1. monoclinic AuCs2CuSe2 in C2/m: SOGGA (remark: doubtful: it includes the strain energy of another functional's geometry) E_f -0.7 eV/atom
2. Nb2Cu in I4/mcm: MS-PBEl DOS near EF (about ±0.4 eV) 0.969 states/eV per atom
3. tetragonal PdPtSb2Yb2 in P-4m2, SL with (m, n) = (1, 1): r2SCAN mean atomic volume 24 Å^3/atom
4. hexagonal ordered Ta0.5Nb0.5B2 in P6/mmm, SL with (m, n) = (2, 2): PBEsol mean atomic volume 9 Å^3/atom
5. orthorhombic AuLiPd in Imma, SL with (m, n) = (1, 1): rSCAN calculated band-gap energy 0.0 eV
6. tetragonal AlRh4TiZn2 in P4/mmm: PBEsol DOS near EF (about ±0.4 eV) 0.241 states/eV per atom
7. orthorhombic ordered BaZr0.5Ti0.5O3 in Cmcm, SL with (m, n) = (2, 2): rigid-ion Morse (force field) mean atomic volume 14 Å^3/atom
8. Ru2Al3 in I4/mmm: RPA@r²SCAN E_f -0.7 eV/atom